Computed values

RuCuZnSn [F-43m] by optB88-vdW → density of states N(E) averaged over approximately EF ± 0.2 eV 0.550 states/eV per atom, mean Fermi speed 5.785 10⁵ m/s
NiY [Pm-3m] by r²SCAN+rVV10 → density of states N(E) averaged over approximately EF ± 0.2 eV 0.639 states/eV per atom, mean Fermi speed 6.466 10⁵ m/s, orientationally averaged unscreened plasma frequency 6.189 eV, ρ × λ (directional average) 8.420 10⁻¹⁶ Ω m²
AlPt5Hf [P4/mmm] by LDA → density of states N(E) averaged over approximately EF ± 0.2 eV 0.335 states/eV per atom
Sc2CS [P63/mmc] by r²SCAN → density of states N(E) averaged over approximately EF ± 0.2 eV 0.025 states/eV per atom
Al3Cu3Ni2 [P-62m] by PBEsol → density of states N(E) averaged over approximately EF ± 0.2 eV 0.301 states/eV per atom, GH 73.35 GPa, isotropic Young's modulus in the Voigt–Reuss–Hill (VRH) scheme 189.6 GPa, stiffness matrix element C11 248.7 GPa, stiffness matrix element C12 110.8 GPa, stiffness matrix element C13 106.2 GPa
VWGe2Si2 [P4mm] by HSE06 → density of states N(E) averaged over approximately EF ± 0.2 eV 0.249 states/eV per atom
KAs [Cmcm] by r²SCAN → density of states N(E) averaged over approximately EF ± 0.2 eV 0.331 states/eV per atom
CdSrO2 [P4/mmm], on the lattice of SrCuO2 by HSE12s → density of states N(E) averaged over approximately EF ± 0.2 eV 0.116 states/eV per atom
Pb3Sn3Si2 [P3m1], -0.5% biaxial strain in the (0001) plane by MS1 → density of states N(E) averaged over approximately EF ± 0.2 eV 0.211 states/eV per atom, energy relative to the unstrained structure 0.320 meV atom⁻¹, mean in-plane stress σ∥ (positive = tensile) -0.334 GPa
AlRu7 [Fm-3m] by HSE06 → density of states N(E) averaged over approximately EF ± 0.2 eV 1.042 states/eV per atom
Ga2Co [P4/mmm], +1% biaxial strain in the (110) plane by r²SCAN+rVV10 → density of states N(E) averaged over approximately EF ± 0.2 eV 0.509 states/eV per atom, mean Fermi speed 5.564 10⁵ m/s, orientationally averaged unscreened plasma frequency 5.944 eV, ρ × λ (directional average) 9.331 10⁻¹⁶ Ω m², energy relative to the unstrained structure 2.232 meV atom⁻¹, mean in-plane stress σ∥ (positive = tensile) 2.434 GPa
AlCuMg [Cmcm] by HSE06 → density of states N(E) averaged over approximately EF ± 0.2 eV 0.254 states/eV per atom
L12 Ir3V by TPSS → density of states N(E) averaged over approximately EF ± 0.2 eV 0.518 states/eV per atom, mean Fermi speed 4.893 10⁵ m/s
NbWTa2 [F-43m] by LDA → density of states N(E) averaged over approximately EF ± 0.2 eV 0.983 states/eV per atom, mean Fermi speed 6.561 10⁵ m/s
Al3MoY2 [R-3m] by optB88-vdW → density of states N(E) averaged over approximately EF ± 0.2 eV 0.779 states/eV per atom
TiMo2TaSi4 [Pmm2], -3% uniaxial strain along [010] by r²SCAN → density of states N(E) averaged over approximately EF ± 0.2 eV 0.473 states/eV per atom, energy relative to the unstrained structure 9.402 meV atom⁻¹, stress along the uniaxial loading direction (positive for tension) -5.141 GPa
AgLaAlCa [P4mm] by r²SCAN (remark: doubtful) → density of states N(E) averaged over approximately EF ± 0.2 eV 0.609 states/eV per atom, mean Fermi speed 2.913 10⁵ m/s
alpha-ThSi2-type LaSi2 [I41/amd] by r²SCAN+rVV10 → density of states N(E) averaged over approximately EF ± 0.2 eV 0.428 states/eV per atom
NiS [Fm-3m] by LDA → density of states N(E) averaged over approximately EF ± 0.2 eV 0.622 states/eV per atom, mean Fermi speed 7.211 10⁵ m/s, relative total energy (R3m phase taken as zero) 161.1 meV atom⁻¹
SnCu2S3 [Imm2] by LDA → density of states N(E) averaged over approximately EF ± 0.2 eV 0.053 states/eV per atom
MnPd5 [Cmmm] by r²SCAN → density of states N(E) averaged over approximately EF ± 0.2 eV 0.746 states/eV per atom, spin polarisation near the Fermi level -25.09 %, largest local spin magnetic moment μ_spin 4.264 μB
Mo4W3Ta [Pmmm], -1.5% biaxial strain in the (100) plane by AM05 → density of states N(E) averaged over approximately EF ± 0.2 eV 0.507 states/eV per atom
TiY2LaO [P4/mmm] by SCAN+rVV10 → density of states N(E) averaged over approximately EF ± 0.2 eV 1.182 states/eV per atom
Zr2O [P-3m1] by LDA → density of states N(E) averaged over approximately EF ± 0.2 eV 0.330 states/eV per atom, mean Fermi speed 4.684 10⁵ m/s